Computed values

orthorhombic RbKMg2BiSb (Imm2) by WC => electron effective mass 0.09 electron masses
Ga4TeSeS2, nanosheet by vdW-DF-cx => electron effective mass 0.21 electron masses
orthorhombic LiAgCuTaTe4 (P222) by r²SCAN => electron effective mass 1.04 electron masses
monoclinic ordered HfS0.5Se1.5 (P2/m), nanosheet, number of layers: 2 by HSE06+D3 => electron effective mass 0.36 electron masses
tetragonal Pb5MgTeSe3S2 (I4mm) by r²SCAN => electron effective mass 0.21 electron masses
SiC3O8 (C2) by mTASK => electron effective mass 2.19 electron masses
monoclinic K2CaSn2S4 (C2/m) by r2SCAN+rVV10 => electron effective mass 0.44 electron masses
monoclinic Mo2S2SeTe (C2/m) by r2SCAN+rVV10 (remark: doubtful) => electron effective mass 0.81 electron masses
triclinic GeAsF5 (P1) by LDA => electron effective mass 1.36 electron masses
orthorhombic ordered Sc0.2Al0.8N (Immm) by r2SCAN+rVV10 => electron effective mass 0.52 electron masses
monoclinic BaZrSn2O7 (C2) by mBJ => electron effective mass 0.62 electron masses
tetragonal MgZn2SnSe4 (I-42m) by HSE => electron effective mass 0.37 electron masses
orthorhombic CdNiF4 (Cmmm) by PBEsol+U => electron effective mass 0.46 electron masses
monoclinic Cs3La3Te5S (Cm) by GGA-PBEsol (remark: doubtful) => electron effective mass 0.54 electron masses
triclinic In2SiS3 (P-1) by rVV10 => electron effective mass 0.42 electron masses
orthorhombic MgAs2 (Pna2_1) by HSE => electron effective mass 0.45 electron masses
orthorhombic Y2S2Se (Immm) by r²SCAN => electron effective mass 0.47 electron masses
monoclinic Mg3SnSTeSe2 (Cm) by mBJ => electron effective mass 0.38 electron masses
monoclinic ordered InTe0.5Se0.5 (Cm), nanosheet, number of layers: 4 by LDA => electron effective mass 0.25 electron masses
orthorhombic Bi2As2Se3O4 (Amm2) by r²SCAN (remark: doubtful: the gap is so narrow that the bands may be inverted) => electron effective mass 0.37 electron masses
monoclinic MgCdHgTe3 (Cm) by LDA => electron effective mass 0.05 electron masses
rhombohedral KLiTlSb (R3m) by N12 (remark: doubtful: the gap is so narrow that the bands may be inverted) => electron effective mass 0.27 electron masses
rhombohedral BaReF6 (R-3m) by r2SCAN+rVV10 (remark: doubtful) => electron effective mass 4.02 electron masses
Sn5SiN8 (R-3m) by LDA => electron effective mass 0.14 electron masses
rhombohedral BaBi2O4 (R-3m) by TASK => electron effective mass 1.88 electron masses
hexagonal Na3Sr3As2Sb (P-62m) by r²SCAN => electron effective mass 0.19 electron masses
orthorhombic Mg2GaSbN4 (Pmc2_1) by sX-LDA => electron effective mass 0.18 electron masses
monoclinic tin selenide (P2_1/m), nanosheet, number of layers: 2 by LDA (remark: doubtful: the cells may differ in a second way, such as a distortion that only some of them made, so their differences needn't come from the stated change) => electron effective mass 0.11 electron masses
cubic CsKNaUCl6 (F-43m) by GGA-PBEsol (remark: doubtful) => electron effective mass 0.91 electron masses
tetragonal NaAg2PS4 (I-42m) by r²SCAN => electron effective mass 0.27 electron masses
tetragonal ordered MgSe0.2Te0.8 (I-4m2) by r²SCAN => electron effective mass 0.24 electron masses
rhombohedral scandium(III) telluride (R-3c) by SCAN+rVV10 => electron effective mass 0.59 electron masses